DFT results

Within r2SCAN, YNi4Zn2 (I4/mmm) is found to have an absorptive part of the interband relative permittivity at 3 eV of 11 and an absorptive part of the interband relative permittivity at 5 eV of 5.2. Within r2SCAN, the 119Sn Mössbauer spectrum of Mg₄AlSn (P4/mmm) is found to have a Sn isomer shift relative to CaSnO₃ or SnO₂ of 1.85 mm/s, an electric quadrupole splitting at the tin nucleus of -0.17 mm/s, a principal EFG component Vzz at the Sn site of 2.05 ×10²¹ V/m² and an electric field gradient asymmetry η at the tin nucleus of 0.00. Within r2SCAN, Sr₂MgPd₃Ga₄ (P-4m2) is found to have a plasma frequency of 4.96 eV, a vF,rms of 5.85 ×10⁵ m/s, a bulk resistivity × electron mean free path of 12.3 ×10⁻¹⁶ Ω m², a minimum plasma frequency of 3.96 eV, a maximum Drude plasma frequency of 5.39 eV and an electrical resistivity times electron mean free path (ρ·λ) for transport along the best axis of 10.1 ×10⁻¹⁶ Ω m². Yb2Au2Pb (P4/mbm) was studied in r2SCAN, where its formation energy per atom equals -0.83 eV/atom. MnCo₂Ni₉ (P4/mmm) was studied in r2SCAN, where its ρ equals 8.95 g/cc. HfNiRhAu (Pmmm) was studied in r2SCAN, where its absolute value of the nuclear quadrupole coupling constant of nickel equals 11.2 MHz, its highest nuclear quadrupole resonance frequency of nickel equals 5.83 MHz, its principal EFG component Vzz at the Rh site equals -9.24 ×10²¹ V/m² and its electric field gradient asymmetry η at the rhodium nucleus equals 0.33. Ni₄FeS₄ (I-42m) was studied in r2SCAN, where its logarithmic volume derivative of the magnetic moment equals 2.62 and its bulk modulus (K) equals 95.8 GPa. Within r2SCAN, WMn₂P₁₂ (C2/c) is found to have a cohesive energy per atom with spin-orbit coupling (SOC) of 3.97 eV/atom.